DFT results

zinc blende BN, F$_\text{N}$, q = +1, spin S = 1/2; r2SCAN meta-GGA (remark: rough, as an atom is too loosely held to be harmonic); F–B stretching force constant for the 3 nearest B neighbors -5.1 eV/Å²; F–B stretching force constant for the 4th nearest B atom 1.7 eV/Å²
zinc blende BAs, F$_\text{i}$, charge state +1; r2SCAN meta-GGA (remark: rough, as an atom is too loosely held to be harmonic; its structure depends on the supercell's size); k$_{stretch}$(F–B) for the nearest B 12.4 eV/Å²; k$_{stretch}$(F–As) for the nearest As 7.7 eV/Å²; k$_{stretch}$(F–As) for the 2nd closest As atom to F 5.3 eV/Å²; k$_{stretch}$(F–B) for the 2nd closest B atom to F 2.7 eV/Å²; F–B stretching force constant for the 3rd nearest B atom 2.4 eV/Å²